Calculated properties

[DFT-r2SCAN] CrTaS4 [P-6m2]: electronic DOS in a window of about ±0.4 eV centered on the Fermi energy = 0.408 states/eV per atom
[DFT-r2SCAN] MoSiC2 [P3m1], Nb replacing Mo, x_Nb = 11.1%: electronic DOS in a window of about ±0.4 eV centered on the Fermi energy = 0.298 states/eV per atom
[DFT-PBEsol] HfTaC2 [R-3m], neutral Hf antisite on the Ta site, periodic cell with 28 atoms: electronic DOS in a window of about ±0.4 eV centered on the Fermi energy = 0.253 states/eV per atom
[optB88-vdW] In5Sn [R32], neutral In vacancy (next to 10 In and 2 Sn), biaxially strained by +2% in the (0001) plane, cell of 24 atoms: electronic DOS in a window of about ±0.4 eV centered on the Fermi energy = 0.506 states/eV per atom
[DFT-r2SCAN] TiHfCN [R3m], neutral N vacancy (next to 3 Hf and 3 Ti), 32-atom cell: electronic DOS in a window of about ±0.4 eV centered on the Fermi energy = 0.256 states/eV per atom
[DFT-r2SCAN] Ba5Sn3 [Fmmm], Ga replacing Sn (8-fold site), on 1 of 12 sublattice sites: electronic DOS in a window of about ±0.4 eV centered on the Fermi energy = 0.562 states/eV per atom
[rSCAN] MoWTe4, atomically thin sheet: electronic DOS in a window of about ±0.4 eV centered on the Fermi energy = 0.203 states/eV per atom
[DFT-PBE] TiPt3SSe7 [Pm]: electronic DOS in a window of about ±0.4 eV centered on the Fermi energy = 0.223 states/eV per atom
[DFT-PBE] HfTa2ZrSi4 [Pmm2], neutral Hf-on-Ta antisite (site 1 of 2), 32-atom cell: electronic DOS in a window of about ±0.4 eV centered on the Fermi energy = 0.494 states/eV per atom
[DFT-r2SCAN] TiSi [Cmmm], Nb replacing Ti, on 1 of 16 sublattice sites: electronic DOS in a window of about ±0.4 eV centered on the Fermi energy = 0.575 states/eV per atom
[DFT-PBEsol] Ti3Hf2C2N3 [R3m], W substituting for Hf (site 1 of 2), 1 in 8: electronic DOS in a window of about ±0.4 eV centered on the Fermi energy = 0.325 states/eV per atom
[DFT-PBE] AlAg3 [Pm-3m], neutral Al antisite on the Ag site, periodic cell with 32 atoms: electronic DOS in a window of about ±0.4 eV centered on the Fermi energy = 0.312 states/eV per atom
[DFT-PBEsol] InCu3O2 [R-3m], Zn replacing In, on 1 of 4 sublattice sites: electronic DOS in a window of about ±0.4 eV centered on the Fermi energy = 0.173 states/eV per atom
[DFT-PBEsol] HfTa2NbC4 [Cmmm], Zr substituting for Ta, 12.5% Zr: electronic DOS in a window of about ±0.4 eV centered on the Fermi energy = 0.306 states/eV per atom
[DFT-PBEsol] Ti3TaAl8 [Cm], neutral H interstitial, 24-atom cell: electronic DOS in a window of about ±0.4 eV centered on the Fermi energy = 0.434 states/eV per atom
[LAK] BiTaN2S [P-6m2], Pb substituting for Bi, 25% Pb: electronic DOS in a window of about ±0.4 eV centered on the Fermi energy = 0.200 states/eV per atom
[DFT-PBEsol] HfZrN [Cmmm], C replacing N (next to 4 Hf and 2 Zr), on 1 of 8 sublattice sites: electronic DOS in a window of about ±0.4 eV centered on the Fermi energy = 0.488 states/eV per atom
[WC] Si4GeC [Pm]: electronic DOS in a window of about ±0.4 eV centered on the Fermi energy = 0.226 states/eV per atom
[DFT-PBEsol] Ta3Mo3N4 [P4mm]: electronic DOS in a window of about ±0.4 eV centered on the Fermi energy = 0.330 states/eV per atom
[DFT-PBE] ZrTiN2 [R-3m], neutral N vacancy (next to 6 Ti), periodic cell with 32 atoms: electronic DOS in a window of about ±0.4 eV centered on the Fermi energy = 0.387 states/eV per atom
[DFT-PBE] CaMg4Hf [P-6m2]: electronic DOS in a window of about ±0.4 eV centered on the Fermi energy = 0.962 states/eV per atom
[PBE+D3(BJ)] NbWTa2S6Se2 [Pm]: electronic DOS in a window of about ±0.4 eV centered on the Fermi energy = 0.526 states/eV per atom, enthalpy of mixing ΔH_mix from the Pm end members WTaS3Se and NbTaS3Se = 3.781 meV atom⁻¹
[RPBE] Mg5Ge [R32], Zn replacing Mg (next to 3 Ge and 9 Mg), on 1 of 20 sublattice sites (remark: doubtful): electronic DOS in a window of about ±0.4 eV centered on the Fermi energy = 0.440 states/eV per atom
[DFT-PBE] fluorite-type PtGa2 (remark: doubtful): electronic DOS in a window of about ±0.4 eV centered on the Fermi energy = 0.348 states/eV per atom